Relaxed structures from a DFT study of interstitial O in Ga7AlAs8 (F-43m)

They can include metastable forms and reference structures, such as a clean host or a free molecule. Learned potentials proposed many of the starting structures, and made any amorphous part.

A periodic cell (Al4As32Ga28O, charge -2), relaxed in r2SCAN with forces of up to 0.15 eV/Å left:
65
Lattice="0 11.3396 0 -11.3396 0 0 0 0 11.3396" pbc="T T T"
Ga -8.554 2.862 0.003
Ga -2.803 8.454 0.003
Ga -3.052 2.613 0.188
Al -5.359 0.307 0.301
As -7.235 1.426 1.423
O -4.295 1.374 1.359
As -1.301 1.416 1.423
As -9.913 4.299 1.437
As -4.245 4.369 1.421
As -7.103 7.094 1.421
As -1.366 7.09 1.433
As -4.243 9.769 1.422
As -9.91 9.902 1.422
Ga -3.023 0.165 2.633
Ga -5.486 2.637 2.628
Ga -11.289 2.844 2.845
Ga -2.822 5.721 2.846
Ga -8.547 0.003 2.857
Ga -8.459 5.661 2.88
Ga -5.667 8.458 2.859
Ga -0.006 8.545 2.877
As -7.001 4.215 4.206
As -1.447 10.001 4.209
As -9.919 1.427 4.295
As -1.415 4.253 4.252
As -9.913 7.095 4.265
As -4.243 7.086 4.297
As -7.077 9.931 4.253
As -4.245 1.415 4.352
Ga -8.469 2.887 5.642
Ga -2.781 8.535 5.642
Ga -2.823 2.843 5.705
Ga -11.334 5.675 5.678
Al -5.687 5.665 5.67
Ga -8.493 8.512 5.685
Ga -5.667 11.337 5.71
Al 0 11.324 5.669
As -7.105 1.431 7.081
As -1.37 1.437 7.086
As -9.918 4.259 7.097
As -4.232 4.295 7.085
As -7.066 7.111 7.113
As -1.409 7.091 7.099
As -9.896 9.941 7.109
As -4.232 9.899 7.083
Ga -2.804 0.002 8.447
Ga -5.668 2.861 8.447
Ga -0.021 2.883 8.548
Ga -2.785 5.644 8.546
Ga -8.5 5.686 8.512
Ga -11.318 8.508 8.511
Ga -5.677 8.566 8.56
Ga -8.443 11.33 8.559
As -4.251 1.417 9.757
As -9.918 1.428 9.906
As -7.079 4.254 9.93
As -9.91 7.097 9.946
As -4.235 7.09 9.903
As -1.414 9.927 9.928
As -1.483 4.185 10.019
As -6.952 10.057 10.037
Al -0.013 5.649 11.329
Ga -5.669 5.717 11.336
Ga -8.441 8.564 11.301
Ga -11.291 11.334 11.337

A periodic cell (Al4As32Ga28O), relaxed in r2SCAN with forces of up to 0.19 eV/Å left:
65
Lattice="0 11.3396 0 -11.3396 0 0 0 0 11.3396" pbc="T T T"
Ga -11.327 11.309 -0.001
Al -11.134 5.732 0.217
As -10.183 3.654 1.05
As -6.979 1.343 1.441
As -1.468 1.335 1.406
As -4.213 4.248 1.414
As -7.007 7.144 1.372
As -9.891 9.915 1.412
As -4.214 9.88 1.403
As -1.384 7.109 1.45
O -9.911 5.442 1.639
Ga -5.651 2.861 2.831
Ga -2.803 5.672 2.83
Ga -8.5 5.951 2.847
Ga -5.614 8.506 2.839
Ga -8.476 11.319 2.837
Ga -2.875 11.316 2.836
Ga -0.042 2.636 2.893
Ga -0.008 8.563 2.862
As -1.355 4.237 4.217
As -7.18 4.288 4.151
As -9.895 1.34 4.309
As -4.243 1.433 4.257
As -4.238 7.063 4.26
As -9.936 7.2 4.332
As -7.052 9.91 4.257
As -1.429 9.96 4.277
Al -5.709 5.65 5.619
Ga -5.652 0.006 5.668
Ga -8.498 2.842 5.656
Ga -2.783 2.835 5.656
Ga -11.313 5.671 5.668
Ga -8.469 8.548 5.727
Ga -2.825 8.5 5.668
Al 0 11.322 5.732
As -4.246 4.254 7.025
As -7.074 1.425 7.079
As -1.384 1.449 7.125
As -9.906 4.252 7.088
As -7.065 7.076 7.088
As -1.417 7.074 7.078
As -9.923 9.904 7.13
As -4.238 9.925 7.085
Ga -2.81 0 8.5
Ga -5.614 2.829 8.475
Ga -2.834 5.64 8.489
Ga -8.487 5.665 8.504
Ga -11.329 8.451 8.525
Ga -5.651 8.502 8.498
Ga -8.496 11.335 8.486
Ga -11.336 2.897 8.566
As -9.906 1.394 9.915
As -4.212 1.423 9.919
As -7.025 4.254 9.901
As -9.876 7.072 9.941
As -4.23 7.087 9.904
As -1.401 9.9 9.914
As -7.048 9.952 9.897
As -1.359 4.381 9.971
Ga -8.295 2.691 11.267
Ga -2.77 2.868 11.301
Ga -5.615 5.666 11.336
Ga -8.454 8.531 11.301
Ga -2.794 8.473 11.338
Al -5.592 11.305 11.327

A periodic cell (Al4As32Ga28O, charge -2), relaxed in r2SCAN with forces of up to 0.13 eV/Å left:
65
Lattice="0 11.3396 0 -11.3396 0 0 0 0 11.3396" pbc="T T T"
Al -5.714 0.023 0.006
Ga -8.477 2.81 0.008
Al -0.038 5.699 0.014
Ga -2.813 8.478 0.029
As -4.263 4.264 1.271
As -1.429 1.429 1.407
As -9.938 4.254 1.368
As -7.091 7.092 1.411
As -9.931 9.924 1.407
As -4.256 9.949 1.374
As -7.019 1.49 1.461
As -1.503 7.005 1.486
Ga -8.495 0.053 2.779
Ga -11.32 2.843 2.822
Ga -8.571 5.686 2.803
Ga -0.05 8.488 2.784
Ga -5.686 8.577 2.806
Ga -2.844 11.331 2.825
Ga -5.485 3.096 3.044
Ga -3.098 5.491 3.052
As -9.948 1.396 4.241
As -7.27 4.26 4.246
As -1.342 4.258 4.25
O -4.346 4.358 4.242
As -9.942 7.126 4.232
As -1.398 9.945 4.234
As -7.125 9.952 4.23
As -4.251 1.357 4.257
As -4.264 7.281 4.253
Al -5.381 5.389 5.337
Ga -2.948 2.966 5.58
Al -0.012 0.007 5.678
Ga -8.572 2.824 5.667
Ga -11.32 5.685 5.66
Ga -8.453 8.462 5.67
Ga -2.826 8.583 5.673
Ga -5.683 11.329 5.66
As -1.442 1.451 7.042
As -6.972 6.983 6.953
As -7.095 1.433 7.075
As -9.934 4.267 7.096
As -1.432 7.095 7.076
As -9.911 9.908 7.063
As -4.263 9.947 7.105
As -4.249 4.26 7.2
Ga -8.468 5.724 8.44
Ga -5.708 8.47 8.438
Ga -8.511 -0.001 8.489
Ga -2.823 0.03 8.489
Ga -5.676 2.837 8.53
Ga -0.014 2.831 8.478
Ga -2.837 5.687 8.541
Ga -0.001 8.511 8.496
As -9.926 1.423 9.91
As -4.27 1.394 9.92
As -7.126 4.261 9.898
As -1.398 4.261 9.911
As -9.931 7.081 9.91
As -4.264 7.129 9.911
As -7.089 9.918 9.897
As -1.429 9.923 9.92
Ga -0.005 0.003 11.329
Ga -2.837 2.833 11.28
Ga -5.694 5.686 11.275
Ga -8.513 8.508 11.32

A periodic cell (Al4As32Ga28O), relaxed in r2SCAN with forces of up to 0.24 eV/Å left:
65
Lattice="0 11.3396 0 -11.3396 0 0 0 0 11.3396" pbc="T T T"
Ga -8.506 2.836 0.023
Ga -5.688 5.66 0.002
Ga -8.534 8.488 0.001
Al -5.667 11.321 0.029
Ga -0.006 11.333 0
As -1.478 6.983 1.335
As -7.097 1.397 1.426
As -1.422 1.414 1.418
As -9.934 4.25 1.426
As -4.282 4.214 1.404
As -7.127 7.063 1.419
As -9.948 9.908 1.425
As -4.27 9.883 1.414
Ga -0.049 8.383 2.701
Ga -2.893 0.025 2.794
Ga -5.698 2.825 2.844
Ga -0.005 2.833 2.844
Ga -2.879 5.623 2.829
Ga -5.713 8.477 2.831
Ga -8.525 11.334 2.849
Ga -8.54 5.669 2.866
As -1.735 9.579 3.992
As -4.389 6.959 4.229
As -9.925 1.427 4.264
As -4.263 1.421 4.265
As -7.131 4.222 4.26
As -1.427 4.248 4.254
As -9.962 7.117 4.26
As -7.1 9.919 4.255
O -0.629 10.111 5.258
Ga -8.519 2.826 5.681
Ga -2.837 2.841 5.677
Al -5.744 5.596 5.697
Ga -0.015 5.672 5.67
Ga -3.015 8.344 5.653
Ga -8.523 8.53 5.688
Ga -5.682 11.334 5.673
Al -11.15 0.117 5.895
As -7.09 1.412 7.104
As -1.419 1.459 7.12
As -4.26 4.245 7.097
As -9.934 4.255 7.094
As -7.104 7.081 7.084
As -1.437 7.1 7.069
As -4.262 9.909 7.077
As -9.791 9.952 7.225
Ga -5.667 2.826 8.514
Ga -0.005 2.845 8.526
Ga -8.516 5.674 8.511
Ga -2.833 5.672 8.497
Ga -11.335 8.526 8.484
Ga -5.678 8.495 8.5
Ga -2.83 11.335 8.493
Ga -8.419 0.005 8.619
As -9.919 1.423 9.948
As -4.267 1.387 9.928
As -7.098 4.245 9.925
As -1.432 4.239 9.916
As -9.954 7.073 9.921
As -4.271 7.07 9.913
As -1.422 9.919 9.916
As -7.047 9.887 9.984
Ga -2.845 2.816 11.327
Al -0.008 5.619 11.311
Ga -2.847 8.49 11.307

A periodic cell (Al4As32Ga28O, charge -2), relaxed in r2SCAN with forces of up to 0.18 eV/Å left:
65
Lattice="0 11.3396 0 -11.3396 0 0 0 0 11.3396" pbc="T T T"
Ga -3.115 2.579 0.181
Al -5.396 0.312 0.267
O -4.398 1.46 1.255
As -7.281 1.396 1.417
As -1.362 1.381 1.431
As -9.938 4.269 1.42
As -4.25 4.386 1.41
As -7.123 7.085 1.417
As -1.392 7.077 1.413
As -4.231 9.816 1.433
As -9.933 9.883 1.406
Ga -5.486 2.606 2.562
Ga -11.328 2.82 2.829
Ga -2.833 5.714 2.841
Ga -11.336 8.49 2.839
Ga -5.669 8.463 2.833
Ga -8.574 11.313 2.85
Ga -2.862 11.333 2.796
Ga -8.465 5.615 2.865
As -7.008 4.171 4.188
As -1.427 4.246 4.243
As -7.094 9.913 4.241
As -9.948 1.402 4.276
As -4.236 1.383 4.295
As -9.912 7.063 4.25
As -4.267 7.069 4.28
As -1.407 9.903 4.262
Ga -8.497 2.864 5.621
Ga -2.842 2.821 5.675
Al -5.707 5.636 5.651
Ga -11.338 5.655 5.672
Ga -8.502 8.493 5.673
Ga -2.83 8.479 5.664
Al -11.331 11.311 5.681
Ga -5.674 11.333 5.674
As -7.127 1.411 7.057
As -1.394 1.408 7.062
As -9.931 4.234 7.094
As -4.25 4.27 7.067
As -7.081 7.085 7.097
As -1.425 7.055 7.1
As -9.9 9.914 7.111
As -4.263 9.88 7.063
Ga -5.685 2.832 8.429
Ga -2.818 11.303 8.42
Ga -0.051 2.852 8.529
Ga -2.806 5.606 8.547
Ga -8.509 5.663 8.505
Ga -11.338 8.487 8.504
Ga -5.697 8.543 8.547
Ga -8.445 11.305 8.555
As -4.26 1.378 9.71
As -9.94 1.406 9.887
As -7.085 4.233 9.922
As -9.928 7.073 9.932
As -4.253 7.076 9.892
As -1.426 9.911 9.918
As -1.502 4.147 10.022
As -6.963 10.025 10.036
Ga -8.572 2.837 11.325
Al -0.035 5.628 11.316
Ga -5.687 5.711 11.331
Ga -8.465 8.539 11.29
Ga -2.834 8.456 11.336
Ga -11.324 11.329 11.336

A periodic cell (Al8As64Ga56O, charge -2), relaxed in r2SCAN with forces of up to 0.12 eV/Å left:
129
Lattice="-11.3396 0 11.3396 0 11.3396 11.3396 -11.3396 11.3396 0" pbc="T T T"
As -1.411 1.421 1.419
As -4.248 4.257 1.42
As -7.103 7.084 1.412
As -9.923 9.905 1.412
Ga -5.671 2.84 2.838
Ga -14.169 11.339 2.837
Ga -5.672 8.446 2.853
Ga -8.563 11.337 2.855
As -7.084 9.925 4.24
As -4.25 1.42 4.255
As -7.088 4.261 4.256
As -1.412 4.258 4.256
As -9.923 7.086 4.252
As -4.236 7.081 4.283
As -12.749 9.922 4.256
As -9.928 12.775 4.283
Al -5.66 5.675 5.673
Ga -8.497 8.511 5.662
Ga -17.007 11.341 5.678
Al -11.332 11.348 5.672
Ga -5.679 11.33 5.699
Ga -14.168 14.18 5.678
As -7.105 1.415 7.081
As -9.922 4.253 7.087
As -4.235 4.286 7.078
As -12.754 7.086 7.084
As -7.088 7.088 7.087
As -1.412 7.092 7.093
As -15.593 9.903 7.081
As -9.92 9.92 7.087
As -4.244 9.909 7.086
As -12.722 12.773 7.077
As -7.1 12.766 7.084
As -9.916 15.596 7.094
Ga -5.671 2.856 8.442
Ga -14.151 11.336 8.442
Ga -8.497 5.665 8.51
Ga -11.343 8.511 8.509
Ga -5.659 8.504 8.503
Ga -8.505 11.351 8.501
Ga -11.369 14.233 8.54
Ga -14.117 16.982 8.54
Ga -17.053 8.568 8.564
Ga -19.782 11.295 8.564
As -15.596 12.752 9.75
As -9.924 1.413 9.903
As -7.083 4.24 9.924
As -12.749 4.259 9.919
As -15.595 7.084 9.901
As -9.921 7.088 9.92
As -4.244 7.088 9.908
As -12.766 9.924 9.922
As -7.088 9.923 9.918
As -1.412 9.925 9.921
As -9.922 12.767 9.907
As -4.252 12.759 9.922
As -7.086 15.6 9.92
As -9.905 18.447 9.938
As -12.824 15.528 10.008
As -18.29 10.06 10.06
Ga -14.169 2.84 11.337
Ga -8.561 2.855 11.336
Ga -17.007 5.679 11.338
Al -11.333 5.674 11.347
Ga -5.678 5.701 11.327
Ga -14.154 8.447 11.333
Ga -8.503 8.504 11.347
Ga -2.833 8.504 11.338
Ga -19.783 8.564 11.293
Ga -22.669 11.341 11.339
Ga -11.305 11.329 11.325
Al -5.67 11.34 11.335
Ga -8.506 14.177 11.337
Al -11.357 16.994 11.292
Ga -14.401 13.945 11.52
Al -16.701 11.646 11.643
O -15.64 12.706 12.696
As -9.923 15.607 12.743
As -12.743 18.425 12.744
As -9.927 4.285 12.772
As -12.723 7.081 12.768
As -7.099 7.087 12.762
As -15.595 9.757 12.751
As -9.921 9.908 12.762
As -4.253 9.926 12.756
As -12.653 12.749 12.751
As -18.59 12.752 12.752
As -7.084 12.756 12.755
As -15.595 15.696 12.753
Ga -14.377 11.497 13.967
Ga -16.838 13.961 13.96
Ga -14.167 5.682 14.178
Ga -11.364 8.539 14.226
Ga -8.509 11.34 14.175
Ga -22.668 14.182 14.179
Ga -11.307 14.178 14.171
Ga -19.808 16.984 14.228
Ga -14.171 17.043 14.176
Ga -8.509 17.007 14.161
Ga -17.01 19.841 14.175
Ga -11.341 19.84 14.161
As -12.817 10.002 15.532
As -18.344 15.529 15.526
As -9.915 7.095 15.594
As -7.085 9.926 15.595
As -9.925 12.749 15.604
As -12.763 15.584 15.581
As -15.603 18.425 15.605
As -15.594 12.75 15.69
Ga -14.119 8.537 16.984
Al -11.355 11.3 16.992
Ga -19.809 14.232 16.982
Ga -14.174 14.178 17.037
Ga -8.508 14.166 17.003
Ga -22.666 17.021 17.019
Al -17.053 16.993 16.99
Ga -11.346 17.001 17
Ga -19.845 19.845 17.027
Ga -14.183 19.84 17.003
As -9.902 9.943 18.443
As -12.743 12.75 18.421
As -15.601 15.608 18.423
As -18.406 18.449 18.441
Ga -14.172 11.341 19.838
Ga -17.01 14.178 19.838
Ga -11.342 14.164 19.839
Ga -19.845 17.034 19.839
Ga -14.183 17.007 19.838
Ga -22.658 19.845 19.839

A periodic cell (Al8As64Ga56O), relaxed in r2SCAN:
129
Lattice="-11.3396 0 11.3396 0 11.3396 11.3396 -11.3396 11.3396 0" pbc="T T T"
As -1.421 1.415 1.412
As -4.285 4.206 1.392
As -7.116 7.062 1.398
As -9.921 9.921 1.415
Ga -0.003 2.834 2.831
Ga -2.866 5.612 2.806
Ga -5.708 8.477 2.818
Ga -8.507 11.342 2.835
As -7.118 4.215 4.246
As -1.426 4.248 4.248
As -4.372 6.958 4.204
As -7.095 9.912 4.247
As -4.259 1.415 4.255
As -9.927 7.085 4.251
As -12.761 9.922 4.25
As -9.931 12.754 4.252
Ga -3.006 8.351 5.627
Ga -8.507 2.826 5.682
Ga -2.843 2.835 5.672
Al -5.731 5.602 5.678
Ga -11.334 5.67 5.679
Ga -0.017 5.68 5.662
Ga -14.178 8.507 5.67
Ga -8.51 8.498 5.673
Ga -17.012 11.346 5.683
Al -11.348 11.338 5.667
Ga -5.679 11.33 5.665
Ga -8.514 14.175 5.666
As -7.065 1.437 7.114
As -9.913 4.257 7.1
As -4.245 4.263 7.093
As -12.762 7.084 7.087
As -7.086 7.082 7.084
As -1.423 7.125 7.057
As -15.596 9.921 7.093
As -9.931 9.92 7.082
As -4.25 9.91 7.063
As -12.762 12.754 7.082
As -7.094 12.753 7.08
As -9.934 15.597 7.079
Ga -11.327 2.852 8.532
Ga -8.5 5.681 8.512
Ga -2.818 5.695 8.491
Ga -11.341 8.499 8.502
Ga -5.671 8.508 8.5
Ga -14.178 11.343 8.507
Ga -8.514 11.335 8.499
Ga -16.985 14.191 8.522
Ga -11.349 14.177 8.498
Ga -5.673 14.166 8.498
Ga -8.516 17.014 8.498
Ga -19.737 11.366 8.616
As -12.767 4.235 9.917
As -7.083 4.26 9.931
As -15.614 7.067 9.903
As -9.931 7.083 9.927
As -4.251 7.093 9.918
As -12.766 9.913 9.919
As -7.095 9.92 9.915
As -1.413 9.928 9.923
As -4.263 12.727 9.9
As -15.587 12.755 9.939
As -9.934 12.755 9.916
As -12.758 15.603 9.913
As -7.105 15.579 9.909
As -9.946 18.426 9.909
As -9.897 1.439 9.953
As -18.369 9.908 9.986
Ga -11.331 0.006 11.339
Al -11.335 5.621 11.304
Ga -5.67 5.681 11.342
Ga -14.194 8.481 11.312
Ga -8.509 8.506 11.337
Ga -2.835 8.51 11.339
Ga -11.35 11.333 11.332
Al -5.679 11.33 11.333
Ga -2.849 14.145 11.317
Ga -14.17 14.188 11.337
Ga -8.516 14.166 11.339
Al -11.345 17.011 11.335
Ga -5.688 16.99 11.326
Ga -8.521 19.833 11.327
Al -16.982 11.338 11.374
Ga -19.83 14.193 11.372
As -12.801 6.987 12.668
As -7.111 12.729 12.749
As -9.92 4.266 12.775
As -7.091 7.095 12.761
As -15.595 9.89 12.762
As -9.945 9.912 12.755
As -4.255 9.926 12.755
As -18.414 12.758 12.771
As -12.751 12.766 12.754
As -15.594 15.598 12.758
As -9.935 15.588 12.75
As -12.757 18.429 12.753
Ga -11.372 8.382 14.039
Ga -14.222 11.382 14.138
Ga -8.518 5.698 14.196
Ga -5.669 8.51 14.176
Ga -8.524 11.326 14.191
Ga -2.838 11.339 14.174
Ga -5.697 14.143 14.168
Ga -17.014 14.191 14.187
Ga -11.343 14.185 14.186
Ga -14.179 17.021 14.172
Ga -8.521 16.993 14.176
Ga -11.343 19.846 14.172
As -13.054 9.592 15.319
As -9.951 7.122 15.602
As -7.086 9.927 15.6
As -15.598 12.771 15.61
As -9.917 12.775 15.597
As -18.44 15.604 15.598
As -12.759 15.608 15.594
As -15.597 18.429 15.597
O -11.958 10.121 16.582
Ga -8.519 8.544 17.033
Ga -14.162 14.189 17.018
Al -17.015 17.012 17.01
Al -11.145 11.46 17.23
As -15.601 15.591 18.422
As -18.438 18.424 18.414
As -12.744 12.809 18.463
As -9.777 9.973 18.57
Ga -11.323 8.547 19.822
Ga -14.154 11.331 19.822
Ga -14.177 16.996 19.838
Ga -17.022 19.837 19.836

A periodic cell (Al8As64Ga56O, charge -2), relaxed in r2SCAN:
129
Lattice="-11.3396 0 11.3396 0 11.3396 11.3396 -11.3396 11.3396 0" pbc="T T T"
As -1.412 1.415 1.408
As -4.253 4.255 1.412
As -7.096 7.098 1.412
As -9.919 9.927 1.413
Ga -5.672 2.839 2.833
As -4.251 1.42 4.248
As -9.923 7.104 4.24
As -12.73 9.937 4.24
As -7.103 9.923 4.244
As -9.932 12.735 4.234
As -7.086 4.259 4.255
As -1.415 4.256 4.251
As -4.252 7.092 4.252
Ga -5.673 0.006 5.67
Ga -8.508 2.837 5.67
Ga -2.835 2.838 5.669
Ga -11.316 5.682 5.668
Al -5.672 5.679 5.668
Ga -8.509 8.508 5.66
Ga -14.158 8.575 5.676
Ga -5.679 11.318 5.669
Al -11.343 11.35 5.654
Ga -8.573 14.162 5.677
As -7.097 1.417 7.094
As -9.923 4.254 7.093
As -4.256 4.26 7.08
As -12.765 7.094 7.081
As -7.09 7.09 7.086
As -1.415 7.098 7.094
As -15.602 9.937 7.103
As -9.929 9.932 7.076
As -4.254 9.924 7.094
As -12.758 12.757 7.089
As -7.092 12.767 7.083
As -9.938 15.602 7.106
Ga -5.671 2.841 8.504
Ga -14.17 5.676 8.54
Ga -8.509 5.665 8.503
Ga -2.835 5.673 8.507
Ga -11.342 8.508 8.498
Ga -5.665 8.51 8.503
Ga -14.19 11.346 8.507
Ga -8.505 11.344 8.501
Ga -11.349 14.19 8.509
Ga -5.675 14.176 8.542
As -9.912 1.43 9.924
As -12.741 4.253 9.927
As -7.103 4.251 9.917
As -15.599 7.104 9.923
As -9.923 7.092 9.922
As -4.246 7.109 9.915
As -18.41 9.918 9.91
As -12.762 9.927 9.924
As -7.081 9.932 9.925
As -1.424 9.918 9.922
As -4.246 12.748 9.922
As -15.598 12.754 9.918
As -9.924 12.767 9.924
As -12.74 15.609 9.925
As -7.104 15.602 9.926
As -9.905 18.419 9.9
Ga -14.171 2.837 11.332
Ga -17.013 5.678 11.335
Al -11.344 5.67 11.333
Ga -5.682 5.688 11.299
Ga -14.191 8.512 11.343
Ga -8.501 8.509 11.342
Ga -11.345 11.35 11.345
Al -5.659 11.354 11.335
Ga -14.172 14.181 11.301
Ga -8.51 14.194 11.346
Al -17.054 11.376 11.356
Ga -19.804 14.132 11.38
Al -11.361 17.069 11.355
Ga -14.127 19.811 11.377
As -15.6 15.601 12.634
As -9.938 4.251 12.727
As -15.609 9.934 12.739
As -4.248 9.94 12.727
As -9.934 15.611 12.739
As -12.759 7.09 12.752
As -7.087 7.092 12.765
As -9.927 9.927 12.762
As -18.339 12.828 12.834
As -12.765 12.768 12.761
As -7.09 12.76 12.754
As -12.819 18.349 12.826
Ga -19.81 11.374 14.122
Ga -11.369 19.819 14.119
Ga -11.335 2.838 14.167
Ga -14.175 5.674 14.173
Ga -8.565 5.682 14.158
Ga -17.01 8.514 14.17
Ga -11.352 8.513 14.185
Ga -5.677 8.57 14.158
Ga -14.183 11.319 14.173
Ga -2.832 11.337 14.168
Ga -8.51 11.35 14.185
Ga -11.318 14.187 14.174
Ga -8.51 17.012 14.171
Ga -16.824 14.429 14.405
Ga -14.428 16.826 14.405
As -9.935 7.112 15.595
As -12.751 9.932 15.599
As -7.107 9.938 15.597
As -15.59 12.68 15.603
As -9.926 12.756 15.594
As -18.611 15.6 15.603
As -12.68 15.591 15.605
O -15.683 15.693 15.589
As -15.594 18.614 15.597
Al -16.714 16.72 16.682
Ga -14.292 14.292 16.931
Ga -11.339 5.679 17.01
Ga -14.173 8.512 17.01
Al -11.349 11.357 17.034
Ga -19.785 19.788 17.052
As -18.299 18.299 18.304
As -9.909 9.911 18.404
As -12.793 12.793 18.384
As -15.592 15.593 18.55
Ga -14.146 11.357 19.825
Ga -11.355 14.149 19.827
Ga -19.79 17.055 19.785
Ga -17.058 19.795 19.789
Ga -22.662 19.86 19.849
Ga -19.856 22.664 19.852
Ga -11.329 11.335 22.662
Ga -19.852 19.859 22.657

A periodic cell (Al8As64Ga56O, charge -2), relaxed in r2SCAN with forces of up to 0.13 eV/Å left:
129
Lattice="-11.3396 0 11.3396 0 11.3396 11.3396 -11.3396 11.3396 0" pbc="T T T"
Ga -8.506 8.501 0.004
As -1.363 1.384 1.424
As -4.256 4.385 1.41
As -7.107 7.088 1.423
As -9.922 9.91 1.413
Ga -5.671 8.499 2.831
Ga -8.51 11.333 2.835
Ga -8.46 5.62 2.884
Ga -11.338 8.503 2.857
As -6.998 4.174 4.196
As -1.427 4.244 4.239
As -9.905 7.076 4.25
As -4.239 1.387 4.3
As -4.263 7.083 4.261
As -12.752 9.927 4.255
As -7.095 9.912 4.254
As -9.927 12.751 4.252
Ga -8.47 2.883 5.641
Al -5.718 5.653 5.648
Ga -11.328 5.679 5.683
Ga -0.007 5.66 5.659
Ga -14.151 8.503 5.67
Ga -8.509 8.495 5.692
Ga -2.85 8.493 5.659
Ga -17.011 11.341 5.681
Al -11.331 11.321 5.677
Ga -5.671 11.335 5.667
Ga -14.187 14.165 5.675
Ga -8.51 14.16 5.658
As -7.099 1.418 7.083
As -9.917 4.25 7.089
As -4.267 4.258 7.072
As -12.76 7.077 7.104
As -7.07 7.102 7.108
As -1.423 7.079 7.082
As -15.595 9.913 7.084
As -9.898 9.938 7.112
As -4.26 9.896 7.069
As -7.107 12.746 7.071
As -12.756 12.751 7.08
As -9.926 15.585 7.081
Ga -8.505 0.003 8.502
Ga -5.669 2.832 8.497
Ga -11.366 2.883 8.537
Ga -14.123 5.618 8.55
Ga -8.511 5.686 8.5
Ga -2.85 5.657 8.496
Ga -17.003 8.502 8.501
Ga -11.318 8.494 8.501
Ga -0.001 8.504 8.501
Ga -14.173 11.334 8.498
Ga -11.35 14.162 8.497
Ga -8.499 16.999 8.507
Ga -5.709 8.561 8.563
Ga -8.436 11.295 8.572
As -4.253 12.735 9.71
As -9.922 1.42 9.907
As -7.091 4.25 9.916
As -15.584 7.088 9.899
As -9.9 7.103 9.941
As -4.255 7.08 9.907
As -18.424 9.921 9.923
As -12.754 9.914 9.914
As -1.423 9.922 9.913
As -9.936 12.749 9.9
As -15.59 12.752 9.92
As -12.754 15.595 9.923
As -7.082 15.579 9.924
As -9.923 18.422 9.919
As -12.813 4.169 10.012
As -6.943 10.047 10.066
Ga -8.511 2.833 11.338
Ga -17.021 5.712 11.326
Al -11.362 5.65 11.29
Ga -5.672 5.672 11.335
Ga -14.176 8.499 11.337
Ga -8.444 8.561 11.302
Ga -22.661 11.338 11.333
Al -17.012 11.342 11.337
Ga -11.339 11.336 11.335
Ga -14.172 14.173 11.337
Ga -8.569 14.188 11.331
Al -11.343 17.017 11.347
Ga -14.174 19.814 11.338
Ga -3.113 13.93 11.522
Al -5.391 11.673 11.613
O -4.398 12.816 12.599
As -9.936 4.258 12.741
As -12.746 7.084 12.744
As -9.939 9.897 12.749
As -7.098 7.079 12.753
As -4.244 9.822 12.762
As -15.596 9.924 12.751
As -7.288 12.738 12.756
As -18.429 12.753 12.757
As -12.756 12.755 12.758
As -15.592 15.592 12.755
As -9.939 15.619 12.763
As -12.746 18.422 12.76
Ga -5.488 13.944 13.903
Ga -2.878 11.341 14.127
Ga -14.174 5.707 14.172
Ga -8.51 5.655 14.157
Ga -11.35 8.496 14.159
Ga -14.172 11.333 14.175
Ga -8.581 11.326 14.193
Ga -22.671 14.162 14.158
Ga -17.011 14.174 14.174
Ga -11.334 14.178 14.177
Ga -14.17 17.012 14.177
Ga -17.007 19.815 14.172
As -9.924 7.08 15.581
As -12.753 9.917 15.597
As -7.093 9.923 15.583
As -15.589 12.756 15.591
As -9.932 12.77 15.619
As -18.425 15.593 15.595
As -12.75 15.6 15.597
As -15.587 18.423 15.6
Ga -8.505 8.504 17.004
Al -11.341 11.355 17.005
Ga -14.17 14.178 17.013
Al -16.999 17.016 17.003
As -9.928 9.927 18.417
As -12.728 12.769 18.414
As -15.584 15.619 18.408
As -18.426 18.422 18.422
Ga -14.153 11.323 19.763
Ga -17.016 14.188 19.775

A periodic cell (Al4As32Ga28O), relaxed in r2SCAN with forces of up to 0.24 eV/Å left:
65
Lattice="0 11.3396 0 -11.3396 0 0 0 0 11.3396" pbc="T T T"
Al -0.065 5.657 0.046
Ga -2.846 8.464 0.001
As -4.302 4.141 1.336
As -4.238 9.973 1.339
As -7.129 1.356 1.378
As -1.411 1.405 1.39
As -9.928 4.249 1.408
As -7.082 7.075 1.403
As -9.945 9.881 1.409
As -1.531 7.023 1.514
Ga -5.738 8.65 2.705
Ga -2.836 0.008 2.815
Ga -11.299 2.785 2.815
Ga -5.721 2.769 2.795
Ga -2.84 5.357 2.82
Ga -8.505 5.657 2.827
Ga -0.02 8.462 2.834
Ga -8.559 11.333 2.828
O -4.159 5.819 4.136
As -4.262 1.405 4.236
As -7.093 4.22 4.21
As -9.919 7.07 4.247
As -7.134 9.954 4.245
As -1.362 9.974 4.219
As -9.913 1.412 4.263
As -1.356 4.141 4.28
As -4.578 7.633 4.556
Al -5.488 5.572 5.464
Ga -5.679 0.006 5.66
Ga -8.499 2.845 5.662
Ga -2.824 2.773 5.692
Ga -11.336 5.655 5.655
Ga -8.454 8.436 5.684
Ga -2.725 8.646 5.718
Al -11.298 11.328 5.677
As -7.063 6.931 7.038
As -7.097 1.416 7.079
As -1.401 1.366 7.101
As -9.936 4.24 7.085
As -4.233 4.224 7.071
As -1.422 7.076 7.068
As -9.9 9.878 7.075
As -4.268 9.947 7.114
Ga -5.711 8.432 8.437
Ga -5.68 2.847 8.479
Ga -0.004 2.821 8.498
Ga -8.539 5.678 8.512
Ga -2.844 5.655 8.488
Ga -11.337 8.489 8.501
Ga -8.511 11.321 8.491
Ga -2.845 11.333 8.526
As -9.928 1.401 9.915
As -4.281 1.409 9.886
As -7.105 4.245 9.911
As -1.425 4.245 9.911
As -4.261 7.074 9.899
As -7.096 9.878 9.879
As -1.429 9.889 9.926
As -9.978 7.058 9.956
Ga -8.513 2.828 11.326
Ga -2.837 2.784 11.278
Ga -5.671 5.656 11.31
Ga -8.518 8.485 11.316
Al -5.696 11.328 11.274
Ga -0.001 11.309 11.326
